Simulation summary

- Hf substituting for Si near the interface of orthorhombic-phase Hf0.5Zr0.5O2(100) on amorphous SiO2, 6.0 Å into the amorphous SiO2 from interface 2, at a site bonded to 4 O, Fermi level at the VBM of orthorhombic Hf0.5Zr0.5O2, against hcp Hf and Si: HSE06 (remark: one site in one model; a hybrid's energy for a metal is a doubtful reference; not checked against measurements) E_form(q = 0) -0.28 eV
- reaction MoCp(CO)2(NO)* → MoCp(CO)2* + NO* on Mo(111): RPBE//rev-vdW-DF2 (remark: an adsorbate's ring lies on the surface, and has nearly left its metal; it probably has a faster way to split; the top lies below the separated reactants or products) activation energy from the adsorbed reactant -0.05 eV
- pristine Ta(110), C atom (in C8H13Pt; bonded to 3 C) of reacted Pt(MeCp)Me3 (split into C8H13Pt (on Ta) and CH3 (on Ta)), coverage = 0.81/nm2: PBEsol ΔSCF on r²SCAN+rVV10 geometries (remark: its lab check passed, but had no case like this; other products may be lower) binding energy of the C 1s photoemission line (zero at the Fermi level, calibrated using one measured line) 284.26 eV
- non-crystalline In–Ga–Zn oxide with [In]:[Ga]:[Zn] = 3:2:1, O atom (bonded to 3 In and 1 Ga; 2.72 Å from the defect) at interstitial H (charge -1; as a hydroxyl; nearest metals Ga at 2.3 Å, Ga at 2.5 Å, In at 2.6 Å, In at 3.1 Å and In at 3.2 Å): r²SCAN (remark: not checked against measurements; a learned potential made the glass; metals trap two of the electrons, and in HSE06 such forms are almost never as stable as charge +1; includes a lasting rearrangement of the glass; without the cell's charged background, about 0.2 eV higher per unit of positive charge; with the core hole its sign may differ) initial-state contribution to the O 1s binding energy shift from the average over O atoms in the defect-free film -0.03 eV, O 1s BE shift (initial state only, same atom, defective minus pristine) -0.24 eV
- non-crystalline In–Ga–Zn oxide with [In]:[Ga]:[Zn] = 4:1:1, Ga atom (bonded to 5 O at 1.91 to 1.99 Å), pristine, quenched model 5: r²SCAN (remark: such values missed their lab check; a learned potential made the glass) ⁷¹Ga quadrupolar coupling constant C_Q 9.8 MHz, EFG tensor asymmetry 0.31
- germanium dangling bond back-bonded to three germanium atoms near the interface of SiO2 with Ge(001), 1.1 Å into the Ge from interface 2, total charge 0, reaction: Ge-H → bare Ge + H in a nearby bond: HISS + transition-state theory with a kT/h prefactor (remark: one path at one site in one model; the products have a lower arrangement; not checked against measurements) log10 k_−1 (k_−1 in s⁻¹, reverse step, ZPE-corrected) at 125 °C 4.7, log10 k_−1 (k_−1 in s⁻¹, reverse step, ZPE-corrected) at 400 °C 8.3
- one adsorbed Ni atom on the bare (110) surface of InP: transition-state theory on rev-vdW-DF2 with r²SCAN+rVV10's prefactor (remark: the same calculation in r2SCAN+rVV10 missed its lab check on barriers; the adatom is metastable, as it's lower once it enters or rearranges the surface; it lies within the top layers, so is no ordinary adatom) rate constant k_hop(25 °C) per path, second easiest direction 6.4e-11 s⁻¹, rate constant k_hop(100 °C) per path, second easiest direction 2.2e-06 s⁻¹, rate constant k_hop(250 °C) per path, second easiest direction 0.32 s⁻¹, rate constant k_hop(400 °C) per path, second easiest direction 230 s⁻¹
- bare (0001) face of beta-Si3N4, C atom (bonded to 3 H and N; one of 4 alike) of intact adsorbed W(NtBu)2(NMe2)2, coverage = 0.67/nm2: PBEsol ΔSCF on r²SCAN+rVV10 geometries (remark: not checked against measurements; the surface is metastable, as it has a lower form; partly dissociated, with a bond stretched by over 18%) C 1s core-level shift relative to C bonded to 3 H and N in gas-phase W(NtBu)2(NMe2)2 0.15 eV
- one O2 molecule on free-standing pristine hexagonal bilayer SiO2, at the transition state for passing through: r²SCAN+rVV10 Δr_O, mean in-plane displacement of the nearest O atoms away from the guest 0.04 Å, Δr_Si, mean in-plane displacement of the nearest Si atoms away from the guest 0.02 Å
- amorphous ternary oxide containing gallium and zinc in a mole ratio of 2 to 1, Ga atom (bonded to 4 O; 3.98 Å from the defect) at interstitial H (charge -1; as H on metal; nearest metals Zn at 1.6 Å, Ga at 1.8 Å, Ga at 2.9 Å, Zn at 3.1 Å and Zn at 3.2 Å): r²SCAN (remark: not checked against measurements; a learned potential made the glass; usually not the lowest form at this charge; without the cell's charged background, about 0.2 eV higher per unit of positive charge; with the core hole its sign may differ) initial-state contribution to the Ga 1s binding energy shift from the average over Ga atoms in the defect-free film -0.15 eV, Ga 1s BE shift (initial state only, same atom, defective minus pristine) 0.17 eV
- α-Al2O3 in R-3c, Ca on Al's site next to N on O's site, charge +1, spin 1/2, about C1 symmetry, nucleus: Al with 6 O at 1.83 to 2.01 Å, 2.63 Å from the atom with the most spin: HSE06 (remark: this charge is never the stable one) ²⁷Al quadrupolar coupling constant 1.73 MHz, asymmetry parameter of the electric-field-gradient (EFG) tensor 0.34, spin density integrated over the atom's Voronoi cell 0.005 electrons, net s-electron spin within the atom's projector augmented-wave sphere 0.002 electrons, integrated p spin density inside the atomic PAW sphere 0.002 electrons, atomic d spin population ρd (PAW sphere) 0.001 electrons
- pristine monoclinic ZrO2(-111), top Zr atom (originally bonded to 6 O) carrying 3 SCH3 (the surface has 3 H on its O atoms), 1.33 nm² supercell: r²SCAN+rVV10 (remark: a state may be metastable) Bader charge of the Zr atom 2.51 e, combined Bader charge of the ligands -1.74 e, outward movement of the Zr atom 0.14 Å, minimum bond length of the Zr atom to the surface 2.04 Å, Nb(Zr–surface), remaining 4
- bare cubic TaN(100), distorted, reaction H2 → H* + H* (dissociative adsorption), 1.54 nm² cell: transition-state theory on r²SCAN+rVV10 (remark: this method missed its lab check on barriers; its electronic state is in doubt; other bonds change too; the ideal slab's distortion is peculiar to this cell) lg(r/s⁻¹) per free surface site, gas → TS, 1 Torr, 100 °C 2.2, lg(r/s⁻¹) per free surface site, gas → TS, 1 Torr, 200 °C 2.5, lg(r/s⁻¹) per free surface site, gas → TS, 1 Torr, 300 °C 2.7, lg(r/s⁻¹) per free surface site, gas → TS, 1 Torr, 400 °C 2.8
- an As vacancy near the interface of Al2O3 on As-terminated GaAs(001), 6.5 Å into the GaAs from interface 1, the upper As-terminated (001) face of GaAs against Al2O3, at a site bonded to 4 Ga: HSE06 (remark: one site in one model; one charge is only metastable; this method missed its lab check; includes rebonding) mass-weighted structural difference between the equilibrium geometries in charge states +3 and +1 14.8 amu^½ Å
- (CH3)3CNH2* → CH3C(CH2)(CH3)NH2* + H* on Ir(111) at an hfac precoverage of 1.9 nm⁻², 1.61 nm² cell, hfac: hexafluoroacetylacetonate: optB88-vdW//rev-vdW-DF2 (remark: the same calculation in rev-vdW-DF2 missed its lab check on clean surfaces' barriers) activation energy from the adsorbed reactant 0.71 eV
- aqueous-phase reaction Si(OH)3-Si(SiH3)2GeH3 + H2O (Si–Si cleavage, SiGe cluster model), associative mechanism, in pure water, 3 extra water molecules treated explicitly: r²SCAN-D4/SMD//B3LYP-D4 (remark: this method missed its lab check; the change with temperature is unreliable) log10 k (Eyring, per bond, k in s⁻¹, 80 °C, pure water) 1.7, log10 k (Eyring, per bond, k in s⁻¹, 160 °C, pure water) 2.4
- 2H-WSe2, Ti_W, N↑ − N↓ equivalent to 0 μB at q = 0 and 1 μB at q = -1: DD-r²SCAN + one-dimensional multiphonon theory with HSE06 coupling (remark: the spin is unsure; from an extrapolated curve; other routes probably dominate; such values missed their lab check badly, and real capture can be far faster) direct NMP hole capture cross section, 300 K, charge state -1 1.7e-21 cm²
- [Ce(C4H4O6)(OH)(H2O)4]⁺ dissolved in water, dodecahedral, singlet, ligand bound by 1 alcohol OH and 2 carboxyl O, protonated at alcohol O and coordinated alcohol O; ligand, in any protonation state: L-tartrate: ωB97M-V/SMD//B3LYP-D4 with no outer waters min. WBI, Ce–O(ligand carboxyl) 0.60, highest Wiberg bond index for coordination of the ligand's carboxyl oxygen to cerium 0.68, Wiberg bond order of the Ce–OH bond to the ligand's alcohol group 0.30, cerium–hydroxo Wiberg bond order (WBO) 1.30, lowest Ce–H2O bond order (Wiberg) 0.34, largest Ce–water Wiberg bond order 0.36
- Ta substituting for Si at the coincidence interface of Si-terminated CoSi2(111) with Ta-terminated WC-type TaN(0001), one solute atom per 0.86 nm², matched at 7:12 surface cells, rotated by 10.9°, TaN strained by -2.2% and -2.2%: r²SCAN (remark: not checked against measurements; an idealized interface, with no sites tried inside the TaN) E_seg at the most stable segregation site, relative to a substitutional site in bulk CoSi2 (negative if bound) -0.54 eV
- monoclinic HfO2 in P21/c, W on Hf's site next to a vacancy of O, charge -1, spin 3/2, on the O site with 3 Hf at a mean 2.08 Å, about C1 symmetry, nucleus: O with 1 W at 2.13 Å and 3 Hf at 2.13 to 2.21 Å, 2.13 Å from the atom with the most spin: HSE06 integrated p spin density inside the atomic PAW sphere 0.042 electrons
- SiH2I2(ads) → SiHI2(ads) + H(ads) on NbSi2(10-12) (Si termination, Cl precoverage 9.1 nm⁻²), supercell area of 1.53 nm²: rev-vdW-DF2 (remark: the layer has a lower arrangement that the search missed; the surface itself rearranges; counts from the reactant's rearranged layer; the top may be too high, as its layer is in a higher form than the reactant's; the search may have missed a lower arrangement of the layer; may include a further rebuilding of the surface) Si-H bond length in the transition state (breaking bond) 2.58 Å, TS imaginary mode frequency with a frozen slab (absolute value) 293 1/cm, transition-state net Bader charge of the adsorbate -0.54 e, ΔZPE‡ (forward) -0.10 eV
- monoclinic Ga2O3, Be_Ga-H_i pair, charge 0, on the Ga site with 4 O at 1.84 to 1.87 Å, atom: Be with 4 O at 1.60 to 1.94 Å, part of the defect: r²SCAN ΔSCF (remark: such values missed their lab check, which had only other elements) Be 1s core-level shift with respect to Be_Ga in the -1 charge state 0.62 eV
- interstitial hydrogen near the interfaces of SiO2 with the two polar faces of 4H-SiC (model 3), 5.0 Å into the amorphous SiO2 from interface 1, the Si face, (0001), of 4H-SiC against SiO2, bonded to 1 O at charge +1, bonded to 1 Si at charge -1, Fermi level at the VBM of 4H-SiC, against H2 molecules: HSE06 (remark: one site in one model; not checked against measurements) E_form(q = +1) -0.35 eV, E_form(q = 0) 2.29 eV, E_form(q = -1) 3.78 eV
- pristine (110) face of RuO2, ordered monolayer of the phosphonic acid C6H7O3P (R-PO(OH)2 → RPO3H* + H*, R = phenyl, H* on a surface anion), grafting density 5.1 molecules/nm², 2 per simulation cell: rev-vdW-DF2 (remark: r2SCAN+rVV10's magnetism here may be an artefact; not every molecule is bonded to the surface; protons moved, so the layer isn't quite the equation's product; without spin, though the layer may be magnetic) avg. no. of bonds to substrate 1 per molecule, average O(molecule)–Ru(surface) bond distance 2.10 Å